rutile SnO₂ (P4₂/mnm, no. 136), tantalum-aluminum pair (Ta_Sn–Al_Sn), charge 0, atom: Ta with 6 O at 1.95 to 2.07 Å, part of the defect; r2SCAN ΔSCF (remark: such values missed their lab check, which had only other elements; the frozen core may make Ta's shifts 10 to 20% too large); Ta 4f XPS chemical shift vs. Ta on the Sn site (q = +1): -0.45 eV; initial-state component of the Ta 4f XPS chemical shift, referenced to tantalum substituting for tin in the +1 charge state: -0.48 eV; final-state contribution to the Ta 4f core-level shift relative to Ta on the Sn site in charge state +1: 0.03 eV
monoclinic HfO₂, interstitial tantalum atom, charge +1, atom: Ta with 7 O at 2.08 to 2.40 Å and 3 Hf at 2.57 to 2.83 Å, part of the defect; PBEsol ΔSCF on r2SCAN geometries (remark: such values missed their lab check, which had only other elements; the frozen core may make Ta's shifts 10 to 20% too large); Ta 4f XPS chemical shift vs. Ta on the Hf site (q = +1): -3.72 eV